DFT results

| Crystal | Space group | System | Functional | Remark | Result |
|---|---|---|---|---|---|
| NiPdGe | P4/nmm | Sb substitutional on Pd (SbPd), 1 in 8 | PBEsol | - | density of states within about 0.4 eV of the Fermi level 0.401 states/eV per atom |
| V$_6$PdAl | Pm-3 | - | HSE12 | - | density of states within about 0.4 eV of the Fermi level 0.664 states/eV per atom |
| AlZn<sub>2</sub>Rh<sub>3</sub> | Cmmm | - | r2SCAN | - | density of states within about 0.4 eV of the Fermi level 0.373 states/eV per atom |
| Ga<sub>2</sub>Zr<sub>2</sub>Hf | P4/mbm | - | WC | - | density of states within about 0.4 eV of the Fermi level 1.039 states/eV per atom |
| rutile VO<sub>2</sub> | - | Y substitutional on vanadium (Y<sub>V</sub>), 1 in 8 | r2SCAN-L | - | density of states within about 0.4 eV of the Fermi level 0.402 states/eV per atom; spin polarisation near the Fermi level 95.06 %; net spin moment of the cell 6 μB; largest spin moment on one atom 1.046 μB |
| La2AgCu3Al4 | P-4m2 | neutral Al vacancy (site 3 of 3), 30-atom cell | PBEsol | - | density of states within about 0.4 eV of the Fermi level 0.653 states/eV per atom |
| TlPt<sub>5</sub>As | P4/mmm | neutral Pt vacancy defect (VPt) (12-fold site), 28-atom cell | MGGAC | - | density of states within about 0.4 eV of the Fermi level 0.238 states/eV per atom |
| WC-type MoN | - | Na substitutional on Mo (NaMo), 1 in 27 | r2SCAN+D3(BJ)-ATM | - | density of states within about 0.4 eV of the Fermi level 0.497 states/eV per atom |
| Sn<sub>6</sub>Al<sub>2</sub>Zn<sub>8</sub>Sr<sub>3</sub>Ba | Fmm2 | - | r2SCAN | doubtful | density of states within about 0.4 eV of the Fermi level 0.209 states/eV per atom |
| Pd<sub>3</sub>Sr<sub>2</sub>Ge | R-3m | neutral Ge vacancy defect (VGe), 24-atom cell | optB88-vdW | - | density of states within about 0.4 eV of the Fermi level 0.417 states/eV per atom |
| YPd6Sb | P4/mmm | In substituting for Sb, 1 in 4 | PBEsol | - | density of states within about 0.4 eV of the Fermi level 0.415 states/eV per atom |
| VNbB<sub>2</sub> | I4<sub>1</sub>md | - | PBEsol | - | density of states within about 0.4 eV of the Fermi level 0.325 states/eV per atom; energy of mixing from VB and NbB in the I41/amd structure 50.74 meV/atom |